Computed values

compound; space group; theory; bulk modulus [GPa]; lab value
rubidium chloride; Pm-3m; DFT-PBE; 17; bulk modulus = 18.2 GPa (CsCl structure, high-pressure phase, equation-of-state fit extrapolated to zero pressure, high-pressure X-ray diffraction)
hexagonal diamond silicon; -; DFT-PBEsol; 94; Si (diamond, Fd-3m): bulk modulus = 98 GPa